Calculated properties

| Compound | Symmetry | System | Theory | Remark | Result |
|---|---|---|---|---|---|
| the gas-phase ligand exchange Pt(CH3)3Cp + SiH3N(CH3)2 → Pt(N(CH3)2)(CH3)2Cp + SiH3CH3 | - | - | transition-state theory with Eckart tunneling on ωB97M-V//ωB97X-D3(BJ) | not checked against measurements | log10 of the bimolecular rate constant in cm³/(molecule·s) at 100 °C (high-pressure limit) -43.4; log10 of the bimolecular rate constant in cm³/(molecule·s) at 200 °C (high-pressure limit) -37.9; log10 of the bimolecular rate constant in cm³/(molecule·s) at 300 °C (high-pressure limit) -34.2; log10 of the bimolecular rate constant in cm³/(molecule·s) at 400 °C (high-pressure limit) -31.6 |
| adsorbate-free rutile-type SnO2(110) | - | ordered monolayer of the carboxylic acid C12H22O2 (R-COOH → RCOO* + H*, R = undec-10-enyl, H* on a surface anion), coverage 3.11 molecules nm⁻², 2 per surface cell | rev-vdW-DF2 | not checked against measurements; sensitive to the slab's thickness | energy of reaction per attached molecule starting from the unfunctionalised substrate and the gas (negative if downhill) -3.07 eV; SAM formation energy per area vs the unfunctionalized surface and gas-phase precursor (favorable when negative) -9.6 eV/nm² |
| amorphous InGaO_x (In/Ga = 1/5) | - | O atom (bonded to 3 Ga; 2.62 Å from the defect) at interstitial H (charge -1; as a hydroxyl; nearest metals Ga at 2.3 Å, Ga at 2.5 Å, Ga at 2.6 Å, Ga at 2.7 Å and Ga at 2.7 Å) | r2SCAN | not checked against measurements; a learned potential made the glass; metals trap two of the electrons, and in HSE06 such forms are almost never as stable as charge +1; includes a lasting rearrangement of the glass; without the cell's charged background, about 0.2 eV higher per unit of positive charge; with the core hole its sign may differ | O 1s XPS binding energy shift (initial-state approximation) referenced to the mean of all O sites in the defect-free film 0.70 eV; initial-state contribution to the O 1s binding energy shift, referenced to the same atom with no defect present -0.01 eV |
| clean (110) surface of tungsten | - | N atom (in C8H24N4Ta; bonded to 2 C and Ta) of the adsorbed product of the step Ta(NMe2)5 → Ta(NMe2)4* + NMe2*, θ = 0.88 nm⁻² | PBEsol ΔSCF on r²SCAN+rVV10 geometries | not checked against measurements; the product may have lower forms; the hole is probably overscreened in this small cell; a charge-transfer final state, so the main line may lie higher | core-level N 1s binding-energy shift (relative to N bonded to 2 C and Ta in gaseous Ta(NMe2)5, a mean over 5 such atoms, after adding the adsorbate-free surface's work function) 0.60 eV |
| H2O* dissociating to OH* + H* on Ru(10-15) at 1.2 chd/nm² | - | 1.69 nm² cell, chd: 1,3-cyclohexadiene | r²SCAN+rVV10//rev-vdW-DF2 | the same calculation in rev-vdW-DF2 missed its lab check on clean surfaces' barriers; the clean surface's cell may differ in width | change in apparent activation energy relative to the clean surface, both measured from the gas phase 0.32 eV |
| Si vacancy with added H near the interface of nitrided SiO2 on 4H-SiC(11-20) | - | Δz = 2.2 Å into 4H-SiC from interface 1 | HSE06 | one site in one model; the defect moves or rebonds away from this site; includes a wider rearrangement of the stack; a broken-symmetry spin state; not checked against measurements | E_bind of H (isolated-atom reference, positive = stable against loss of the atom), same charge 0 with and without the atom 3.41 eV |
| MnCl2(10-14) | - | reaction Mn* + 2 Cl* + 2 THF(g) → Mn vacancy + MnCl2(THF)2(g) at a top Mn atom (originally bonded to 5 Cl), in-plane supercell area: 1.58 nm2 | rev-vdW-DF2//r²SCAN+rVV10 | not checked against measurements | ΔE_overall per atom removed 0.63 eV |
| LaCl3(10-10) | - | reaction La(OiPr)2* + Cl* + iPrOH(g) → La(OiPr)3* + HCl(g) at a top La atom (originally bonded to 8 Cl), in-plane supercell area: 1.96 nm2 | RPBE//r²SCAN+rVV10 | not checked against measurements | reaction energy of the ligand uptake step 1.13 eV |
| zinc blende ZnS | F-43m, cubic | Pd interstitial defect (Pd_i), using elemental reference phases for the atomic chemical potentials | HSE06 | a lower state may be missing; a hybrid suits this metal reservoir poorly; not checked against measurements | E_form (E_F at midgap) 1.63 eV; lowest-formation-energy charge state at midgap 0.00 e; formation energy E_f of the defect with charge +2 for a Fermi level at the top of the valence band 0.59 eV; formation energy E_f of the defect with charge +1 for a Fermi level at the top of the valence band 0.70 eV; formation energy E_f of the defect with charge 0 for a Fermi level at the top of the valence band 1.63 eV |
| SiO2(101) (α-cristobalite, 4.9 single silanols/nm²) | - | band of the Si-O stretch of OH bonded to Si (mixed with the bend of OH bonded to Si; motion of the slab's own bonds; the higher in wavenumber of 2 such; 2 modes per cell) at the reacting site after the step O-H* + SiMe3(OMe) → O-SiMe2(OMe)* + CH4, slab model with a cell area of 1.6 nm² | PBEsol | not checked against measurements; the product may have lower forms | I_IR per cell (E ⊥ surface) 7.6 km/mol |
| AlIr | Pm-3m, cubic | Pt at the Al position (Pt_Al) | r2SCAN | - | partial charge on platinum from Bader analysis -0.57 e; Pt site moment, m(Pt) 0 μB; relaxation volume 4.7 Å^3; d_min(Pt-Ir) 2.69 Å; d_min(Pt-Al) 2.94 Å |
| gaseous SiH2(NHtBu)2 | - | name: bis(tert-butylamino)silane (BTBAS) | binary-encounter-Bethe (BEB) theory on G0W0 levels//ωB97X-D3(BJ) | not checked against measurements | Maxwellian EII rate coefficient at kT_e = 2 eV 7.5e-16 m³/s; Maxwellian EII rate coefficient at kT_e = 3 eV 6.2e-15 m³/s; Maxwellian EII rate coefficient at kT_e = 5 eV 4.2e-14 m³/s; Maxwellian EII rate coefficient at kT_e = 10 eV 2.2e-13 m³/s |
| TS of the ligand exchange SnCl2(g) + BBr3(g) → SnBrCl(g) + BBr2Cl(g) | - | spin multiplicity 1, reaction step 1/2 | ωB97X-D3(BJ) | - | d(Sn–Cl) for the bond broken by the reaction 2.43 Å; Mayer bond order (MBO) of the Sn–Cl bond cleaved during the reaction 0.79; d(B–Br) for the bond broken by the reaction 1.95 Å; Mayer bond order (MBO) of the B–Br bond cleaved during the reaction 1.14; tin–bromine distance for the bond that the reaction forms 2.95 Å; tin-bromine bond order from Mayer analysis for the bond that the reaction forms 0.31 |
| the reaction Si2H6* + Cl* → SiH3SiH2* + HCl* on Si-terminated TaSi2(10-12) precovered with 9.2 Cl per nm² | - | 1.53 nm² cell | rev-vdW-DF2 | this method missed its lab check on clean surfaces' barriers; the surface itself rearranges; the layer rearranges into a higher form than its reference, and a lower one may exist; the layer has a lower arrangement that the search missed; the barrier may be too high, as the path starts above the reactants' lowest state; may include a further rebuilding of the surface; the layer is metastable | reverse barrier referenced to the products adsorbed separately 2.01 eV |
| vitreous La2O3 | - | reaction La-O + HCl → La-Cl + H-O of one molecule with one La-O bond, at one 2.78 Å bond picked for a low transition state and for a low product, with the attacked La bonded to 7 O, and the leaving O to 4 La at angles of 83°, 103° and 163° to the bond | PBE0-D3(BJ) on r²SCAN+rVV10 geometries | the same calculation in r2SCAN+rVV10 missed its lab check on reaction energies; a learned potential made the glass; other bonds change too; the search is unsure in glasses with a metal; the molecule falls apart with no barrier; counted from a lower form of the glass | overall reaction energy from the free gas molecule and guest-free glass to the product (negative if downhill) -3.06 eV |
| 3C-SiC | - | F at the C position (F_C), q = +2, S = 1/2, n_def = 1 × 10²⁰ cm⁻³, T = 300 K, RTA solution, no scattering by free electrons or holes | PBEsol (partly with r²SCAN force constants) + T-matrix and Boltzmann transport | the same calculation in r2SCAN missed its lab check on dopants that give free carriers; the defect's scattering is probably a little low; leaves out scattering by the defect's spin or reorientation; may not be converged in the phonon mesh; from a small supercell, whose images affect the defect strongly; rough, as an atom is too loosely held to be harmonic | cut-off frequency below which phonon modes account for 50% of the lattice heat conduction 4.3 THz; MFP below which phonons contribute 50% of the lattice thermal conductivity 300 nm |
| (111) face of bare platinum | - | ordered monolayer of the phosphonic acid C18H39O3P (R-PO(OH)2 → RPO3H* + ½ H2, R = octadecyl), coverage 5 molecules nm⁻², 1 per surface cell | rev-vdW-DF2 | includes a rearrangement of the surface | total number of gauche linkages in the tails 0 per cell; average number of molecule–surface bonds 2 per molecule; average O(molecule)–Pt(surface) bond distance 2.17 Å |
| amorphous GaZnO_x (Ga/Zn = 1/5) | - | O atom (bonded to 1 Ga and 2 Zn; 3.15 Å from the defect) at an O vacancy holding one H (charge +1; as H on metal; the missing O was bonded to 4 Zn; nearest metals Zn at 1.6 Å, Zn at 2.0 Å, Zn at 2.1 Å, Zn at 2.9 Å and Zn at 3.5 Å) | r2SCAN | not checked against measurements; a learned potential made the glass; without the cell's charged background, about 0.2 eV higher per unit of positive charge; with the core hole its sign may differ | O 1s XPS binding energy shift (initial-state approximation) referenced to the mean of all O sites in the defect-free film -0.14 eV; initial-state contribution to the O 1s binding energy shift, referenced to the same atom with no defect present 0.14 eV |
| monoclinic HfO2 | P21/c, monoclinic | complex of La at the Hf position and F at the O position (La_Hf–F_O), charge -1, spin 1/2, on the O site with 3 Hf at a mean 2.08 Å, about C1 symmetry, nucleus: Hf with 7 O at 2.07 to 2.25 Å, 3.17 Å from the atom with the most spin | HSE06 | hardly checked against measurements for such a metal; this charge is never the stable one; the orbital term is left out, and may be large; the isotropic part lacks core polarization | principal component of A(¹⁷⁷Hf) with the smallest absolute value -6.63 MHz; ¹⁷⁷Hf principal hyperfine coupling constant (middle by magnitude) -24.5 MHz; ¹⁷⁷Hf principal hyperfine coupling constant (largest in magnitude) -27.3 MHz |
| reaction CH* → C* + H* on Si-terminated tetragonal WSi2(112) precovered with 4.8 F per nm² | - | periodic surface cell of 1.24 square nanometres | rev-vdW-DF2 | not checked against measurements; the surface itself rearranges | reaction energy with each species adsorbed separately 1.14 eV |
| 3C-GaP | - | complex of a vacant Ga site and N at the P position (Va_Ga–N_P), charge -2, spin 1/2, about C1 symmetry, nucleus: P with 4 Ga at 2.36 to 2.41 Å, 7.45 Å from the atom with the most spin | r²SCAN on HSE06 geometries | the isotropic part lacks core polarization | isotropic ³¹P hyperfine coupling constant 39.7 MHz; ³¹P anisotropic hyperfine coupling constant b (A∥ = a + 2b) 13.3 MHz |
| one monolayer of SnSiS2 in the SnS structure type, oriented with Si,S above and Sn,S below | - | paraelectric phase, on the ferroelectric lattice | r2SCAN | not checked against measurements; the gap closes away from the polar form, so it's sensitive to the k-mesh | E − E_polar 1129.20 meV per 4-atom cell |
| rhombohedral LaAlO3 | R-3c | N on O's site next to a vacancy of Al, charge +2, atom: Al with 5 O at 1.78 to 1.88 Å, 3.6 Å from the defect | PBEsol ΔSCF on r²SCAN geometries | such values missed their lab check, which had only other elements | E_B(Al 2p) − E_B(Al 2p, perfect crystal) 0.42 eV |
| MgO(100) slab, bare before O was replaced by 2 F at 5.7 per nm² | - | recoil ejection of MgF4 from the surface, outward-normal kick to the whole MgF4 group incl. shared ligands, 1 Mg-O and 8 F-Mg bonds to the surface, Mg 0.16 Å below the highest atom, 1.41 nm² cell, 0 K | r2SCAN | not checked against measurements | single-point removal energy of neutral MgF4 with no geometry optimization 17.68 eV |